HISS run on (100)-oriented ScZn₂Ga₂ surface in I4/mmm, No. 139, 7.8 Å film (remark: doubtful) finished: electronic DOS in a window of about ±0.2 eV centered on the Fermi energy = 0.361 states/eV per atom
vdW-DF2 run on Y2IrNiAl in Imm2, (100) surface, 6.2 Å film finished: electronic DOS in a window of about ±0.2 eV centered on the Fermi energy = 0.755 states/eV per atom